Calculated properties

rutile HfO2 (P42/mnm) | r2SCAN | maximum zone-centre phonon frequency ω_max of the modelled cell 801.2 1/cm
monoclinic Al1 In1 S2 Se2 Zn1 (No. 5) | PBEsol | maximum zone-centre phonon frequency ω_max of the modelled cell 432.6 1/cm | energy relative to the composition-weighted average of ZnInAlS₄ and ZnInAlSe₄ in their I4̄ forms 3.503 meV/atom
orthorhombic Au1 Cr1 O2 (No. 63) | HSE06 | maximum zone-centre phonon frequency ω_max of the modelled cell 704.4 1/cm | largest local magnetic moment (spin contribution) 2.624 μB
Bi7AsS12 (Pm) | PET-OMAD-S+D3(BJ) (machine-learned potential) | maximum zone-centre phonon frequency ω_max of the modelled cell 333.8 1/cm
K2GaCl5 (I4mm) | r2SCAN | maximum zone-centre phonon frequency ω_max of the modelled cell 370.7 1/cm
monoclinic Ba2 Ca1 S3 Se1 Sn1 (No. 6) | PBEsol | maximum zone-centre phonon frequency ω_max of the modelled cell 221.0 1/cm
elpasolite Cs₂NaLuF₆ | PBEsol | maximum zone-centre phonon frequency ω_max of the modelled cell 475.5 1/cm
triclinic Ag1 Cu1 Ge1 S2 Te1 (No. 1) | r2SCAN | maximum zone-centre phonon frequency ω_max of the modelled cell 384.1 1/cm | energy relative to the composition-weighted average of Ag₂GeS₂Te and Cu₂GeS₂Te in their Imm2 forms -2.315 meV/atom
monoclinic Cs3 La3 S1 Te5 (No. 8) | PBEsol | maximum zone-centre phonon frequency ω_max of the modelled cell 189.1 1/cm | energy relative to the composition-weighted average of CsLaTe₂ and CsLaS₂ in their R3m forms 8.696 meV/atom
monoclinic Ag2 Hg1 S2 Se1 Sn1 Te1 (No. 8) | r2SCAN | maximum zone-centre phonon frequency ω_max of the modelled cell 305.5 1/cm | energy relative to the composition-weighted average of Ag₂HgSnS₂Se₂ and Ag₂HgSnS₂Te₂ in their Fmm2 forms -0.872 meV/atom
AgGeNS (C2/c) | SevenNet-l3i5+D3(BJ) (machine-learned potential) | maximum zone-centre phonon frequency ω_max of the modelled cell 856.6 1/cm
orthorhombic Au1 Cs1 Mg1 Se2 (No. 67) | r2SCAN | maximum zone-centre phonon frequency ω_max of the modelled cell 332.2 1/cm
monoclinic In3 S2 Sc2 Te4 Y1 (No. 5) | MACE-MPA-0 (machine-learned potential) | maximum zone-centre phonon frequency ω_max of the modelled cell 265.7 1/cm
monoclinic ordered Sn₀.₅Ge₀.₅S₂ (No. 4) | PBEsol | maximum zone-centre phonon frequency ω_max of the modelled cell 404.7 1/cm | energy relative to the composition-weighted average of SnS₂ and GeS₂ in their P21 forms -15.61 meV/atom
rhombohedral La1 S1 Te1 Tl1 (No. 160) | HSE06 | maximum zone-centre phonon frequency ω_max of the modelled cell 217.3 1/cm
orthorhombic F6 Hg1 Sr2 (No. 71) | r2SCAN | maximum zone-centre phonon frequency ω_max of the modelled cell 350.4 1/cm
monoclinic ordered Cs₀.₂₅Rb₀.₇₅Br₂ (No. 8) | HSE06 | maximum zone-centre phonon frequency ω_max of the modelled cell 232.2 1/cm | energy relative to the composition-weighted average of CsBr₂ and RbBr₂ in their C2/m forms 2.103 meV/atom
monoclinic ordered Sn₀.₃₇₅Si₀.₁₂₅Ge₀.₅ (No. 6) | PET-OMat-S (machine-learned potential) | maximum zone-centre phonon frequency ω_max of the modelled cell 342.1 1/cm | energy relative to the composition-weighted average of SnGe and SiGe in their Pmna forms 28.93 meV/atom
triclinic Cu1 Mo4 (No. 2) | PET-OMAD-S (machine-learned potential) | maximum zone-centre phonon frequency ω_max of the modelled cell 245.9 1/cm
BaAu2Si2 (Fmmm) | SevenNet-0 (machine-learned potential) | maximum zone-centre phonon frequency ω_max of the modelled cell 272.9 1/cm
Mg4CdZnO6 (Pm) | r2SCAN | maximum zone-centre phonon frequency ω_max of the modelled cell 691.7 1/cm | energy relative to the composition-weighted average of Mg₅ZnO₆ and Cd₅ZnO₆ in their P4̄m2 forms 12.08 meV/atom
triclinic O16 Sn7 Zr1 (No. 1) | r2SCAN | maximum zone-centre phonon frequency ω_max of the modelled cell 745.0 1/cm | energy relative to the composition-weighted average of ZrO₂ and SnO₂ in their Pbca forms 6.185 meV/atom
ZrTi3N4O2 (Amm2) | r2SCAN | maximum zone-centre phonon frequency ω_max of the modelled cell 886.1 1/cm | energy relative to the composition-weighted average of Zr₂N₂O and Ti₂N₂O in their I4/mmm forms 24.59 meV/atom
orthorhombic Al3 Ga2 N4 P1 (No. 44) | r2SCAN | maximum zone-centre phonon frequency ω_max of the modelled cell 749.5 1/cm | energy relative to the composition-weighted average of Al₅N₄P and Ga₅N₄P in their Imm2 forms -9.169 meV/atom
Mn (Fm-3m) | LDA | maximum zone-centre phonon frequency ω_max of the modelled cell 285.7 1/cm | polycrystalline Poisson's ratio ν (Hill average) 0.305 | polycrystalline longitudinal sound velocity 7.670 km/s | aggregate shear-wave velocity VS 4.060 km/s | Debye temperature derived from elastic moduli 625.4 K [expt.: Mn (A12, I-43m): longitudinal speed of sound = 5560 m/s; Mn (complex cubic, I-43m): transverse speed of sound = 3332 m/s, or 3.332 km/s (polycrystal); Mn (cubic): Debye temperature = 400 K; Mn (α, complex cubic, I-43m): Poisson's ratio = 0.24]
monoclinic La1 O4 Sc1 (No. 8) | PBEsol | maximum zone-centre phonon frequency ω_max of the modelled cell 806.6 1/cm
orthorhombic Al1 S3 Se1 W1 (No. 38) | HSE06 | maximum zone-centre phonon frequency ω_max of the modelled cell 460.8 1/cm
monoclinic Br1 Cl4 Cs2 I1 Th1 (No. 8) | r2SCAN | maximum zone-centre phonon frequency ω_max of the modelled cell 283.0 1/cm | energy relative to the composition-weighted average of Cs₂ThCl₄Br₂ and Cs₂ThCl₄I₂ in their C2/m forms 4.042 meV/atom
monoclinic Ir1 Na1 S1 Se1 (No. 8) | HSE06 | maximum zone-centre phonon frequency ω_max of the modelled cell 320.6 1/cm | energy relative to the composition-weighted average of NaIrS₂ and NaIrSe₂ in their R3̄m forms 10.33 meV/atom
tetragonal Na₂O (sodium monoxide) (No. 136) | PBEsol | maximum zone-centre phonon frequency ω_max of the modelled cell 382.5 1/cm
Ga4Se5S (Cm) | r2SCAN | maximum zone-centre phonon frequency ω_max of the modelled cell 347.2 1/cm | energy relative to the composition-weighted average of Ga₂S₃ and Ga₂Se₃ in their Cm forms 5.032 meV/atom
TiMnPt2 (I4/mmm) | PET-OMat-S (machine-learned potential) | maximum zone-centre phonon frequency ω_max of the modelled cell 248.1 1/cm